Simulation summary

Calculations on Cu(111) on top of CaF$_2$(111) with r2SCAN+rVV10 with HSE06 band edges yield a Schottky barrier height for electrons of 4.03 eV.
Calculations on the Ru(10-10)–1L WSi$_2$N$_4$ interface with r2SCAN+rVV10 with HSE06 band edges (remark: this method failed a lab check: a barrier's change between two contacts, against spectra) yield a Schottky barrier height for electrons of 0.743 eV and a Schottky barrier height for holes of 1.95 eV.